Calculated properties

1. rutile TiO2 [P42/mnm]: GW (G₀W₀@PBE) calculated energy gap 3.16 eV; vs experiment: band gap 3.0 eV (rutile, bulk)
2. HgCd2STe2 [P3m1]: r2SCAN frequency of the lowest Γ-point optical mode (negative values denote imaginary frequencies) 20.81 cm^-1
3. Sc4IrPtGa2 [R-3m], +1.6% biaxial strain in the (0001) plane, other dimensions held: PBEsol calculated energy gap 0.00 eV
4. SnGe$_2$SiO$_8$ [C2/m], under biaxial strain of +1% in the (001) plane: MS2 mean atomic volume 9.8 Å^3/atom